- (001)-oriented Li₇Nb₁₂O₂₄ surface [P1̄]: r²SCAN E_surf 0.45 J m⁻²
- Zn2SnSb2Te [P3m1], (01-12) surface: r2SCAN+rVV10 E_surf 0.55 J m⁻²